DFT results

Within DFT-HSE06, CdSiAsP [I212121, No. 24] is found to have a theoretical band gap of 1.86 eV.
Within MS0, the In5PAs4 (100) surface [I4/mmm, No. 139] (film thickness 7.9 Å) is found to have a theoretical band gap of 0.00 eV.
Within BEEF-vdW, Ti5Mn4Fe [P4/mmm, No. 123] is found to have a theoretical band gap of 0.00 eV.
Within DFT-HSE06, the Mo4GaGeC2 (11-20) surface [P-6m2, No. 187] (film thickness 6.2 Å) is found to have a theoretical band gap of 0.00 eV.